r2SCAN+rVV10 predicts that C32H24N2O2 in C2 has a mean electron effective mass of 7.90 m_e.